DFT results

CuTi$_2$O$_5$ (#15) by HSE => calculated maximum bandgap in the neighbourhood of the Fermi energy 3.471 eV, calculated ε(lowest unoccupied) − ε(highest occupied) 3.471 eV, maximum site-projected spin moment 0.766 Bohr magnetons
magnesium selenate (#62), gold dopant on a magnesium site (Au$_{Mg}$), 1/8 substitution by HSE => calculated maximum bandgap in the neighbourhood of the Fermi energy 2.471 eV, calculated ε(lowest unoccupied) − ε(highest occupied) 2.471 eV, net spin magnetic moment per cell 1 Bohr magnetons, maximum site-projected spin moment 0.603 Bohr magnetons
rhombohedral lanthanum gallate, tungsten dopant on a gallium site (W$_{Ga}$), 1/8 substitution by BLYP => calculated maximum bandgap in the neighbourhood of the Fermi energy 2.772 eV, calculated ε(lowest unoccupied) − ε(highest occupied) 0.667 eV; vs expt.: undoped LaGaO3 (orthorhombic perovskite, Pnma): band gap 4.4 eV
Rb$_2$KCoH$_6$ (#225) by DSH => calculated maximum bandgap in the neighbourhood of the Fermi energy 7.111 eV, calculated ε(lowest unoccupied) − ε(highest occupied) 7.111 eV
Ba$_4$Sn$_3$O$_{10}$ (#139), lead dopant on a tin site (Pb$_{Sn}$) (site 2 of 2), 1/6 substitution by GAM => calculated maximum bandgap in the neighbourhood of the Fermi energy 1.225 eV, calculated ε(lowest unoccupied) − ε(highest occupied) 1.225 eV
CuSO$_3$ (#12) by HSE06+D3(BJ) (remark: doubtful) => calculated maximum bandgap in the neighbourhood of the Fermi energy 2.744 eV
magnesium orthovanadate (#64) by PBE0 => calculated maximum bandgap in the neighbourhood of the Fermi energy 5.740 eV, calculated ε(lowest unoccupied) − ε(highest occupied) 5.740 eV; vs expt.: optical gap 3.85 eV (fundamental absorption boundary, optical absorption)
Sc$_2$Br$_2$Cl (#12), neutral bromine vacancy (V$_{Br}$) (3-fold site), cell size N$_{atoms}$ = 30 by r2SCAN+rVV10 => calculated maximum bandgap in the neighbourhood of the Fermi energy 0.682 eV, calculated ε(lowest unoccupied) − ε(highest occupied) 0.682 eV
La$_2$Pd$_2$O$_5$ (#84), indium dopant on a palladium site (In$_{Pd}$), 1/8 substitution by HSE => calculated maximum bandgap in the neighbourhood of the Fermi energy 1.766 eV, calculated ε(lowest unoccupied) − ε(highest occupied) 1.766 eV, net spin magnetic moment per cell 1 Bohr magnetons, maximum site-projected spin moment 0.681 Bohr magnetons
LuGe$_2$TaO$_8$ (#82), neutral germanium vacancy (V$_{Ge}$) (site 1 of 2), cell size N$_{atoms}$ = 24 by HSE => calculated maximum bandgap in the neighbourhood of the Fermi energy 2.745 eV, calculated ε(lowest unoccupied) − ε(highest occupied) 2.745 eV, net spin magnetic moment per cell 4 Bohr magnetons, maximum site-projected spin moment 0.784 Bohr magnetons
zinc silicate (#122), vanadium dopant on a silicon site, 1/4 substitution by r²SCAN => calculated maximum bandgap in the neighbourhood of the Fermi energy 2.723 eV, calculated ε(lowest unoccupied) − ε(highest occupied) 0.645 eV; vs expt.: undoped Zn2SiO4 (willemite, R-3): band gap 5.4 eV
Ba2F2BrI (P4mm) by HSE => calculated maximum bandgap in the neighbourhood of the Fermi energy 5.445 eV, calculated ε(lowest unoccupied) − ε(highest occupied) 5.445 eV